Computed values

According to r2SCAN meta-GGA, the point defect N_O in monoclinic ZrO₂ (O site surrounded by 4 Zr atoms averaging 2.21 Å away, m_tot(q = 0) = 1 μB, m_tot(q = -1) = 0 μB, q = 0 not in its ground-state configuration) (remark: one charge is never the lowest (negative U); the host also self-traps holes; such energies were too low in their lab check) has a vertical photoionization energy for hole emission from charge state 0 of 1.85 eV.